Calculated properties

Ru in P6₃/mmc, Cu on one Ru site paired with Cl displaced from the center of a second, vacant Ru site, separated by 3.50 Å, their lattice sites by 3.79 Å, 2 host atoms adjacent to both, 3 Ru around Cl, 96-site supercell
functional: r2SCAN
shortest Cl-Ru distance: 2.29 Å
displacement of Cl off the lattice site: 0.56 Å